Calculated properties

Task: estimate the TM result for orthorhombic Co$_{2}$In$_{3}$AgCu$_{4}$ (Amm2) (remark: doubtful: it includes the strain energy of another functional's geometry).
Answer: mixing energy relative to CoAg$_{2}$Cu$_{2}$ and CoIn$_{2}$Cu$_{2}$ in the I4/mmm structure -44.81 meV per atom